DFT results

Q: What does LAK on r2SCAN geometries give for the P6₃mc phase of ZnO with 2.08% of its zinc atoms replaced by cerium (8.8×10²⁰ cm⁻³) (periodic array of neutral dopants, at the undoped r2SCAN lattice, site symmetry m, no spin-orbit coupling) (remark: not checked against measurements; another form is close in energy, and other methods may prefer it; the relaxation didn't fully converge)?
A: The mean energy of the lowest majority-spin Ce f level in the conduction band (above the valence band edge) is 2.38 eV, the bottom of the lowest majority-spin Ce f level in the conduction band (above the valence band edge) is 2.38 eV, the top of the lowest majority-spin Ce f level in the conduction band (above the valence band edge) is 2.39 eV, the filling of the lowest majority-spin Ce f level in the conduction band is 98 % and the share on Ce of the lowest majority-spin Ce f level in the conduction band is 97 %.